Simulation summary

## PtCo₄Fe [No. 191], +4.5% shear strain between [0001] and [11-20]
HISS results
magnetic moment per atom: 1.87 μB per atom

## RuPtNi2Ge2 [P4mm]
r2SCAN+rVV10 results
magnetic moment per atom: 0.20 μB per atom

## Mn2CrSe4 [P-42m], on the lattice of Cu2CrSe4
DFT (LDA) results
remark: doubtful
magnetic moment per atom: 0.47 μB per atom

## Fe₃Cr [No. 223]
WC results
remark: doubtful
magnetic moment per atom: 1.34 μB per atom

## CrZr₂Hf₂N₅ [No. 71], spins ferromagnetic
DFT (PBEsol) results
magnetic moment per atom: 0.25 μB per atom

## MnCr₂NbO₈ [No. 8]
DFT (r2SCAN) results
magnetic moment per atom: 0.67 μB per atom

## Al₂Mn [No. 123]
r2SCAN+SOC results
magnetic moment per atom: 0.61 μB per atom

## Co₄MgCa [No. 216], +0.75% uniaxial strain along [001]
r2SCAN+rVV10 results
magnetic moment per atom: 0.99 μB per atom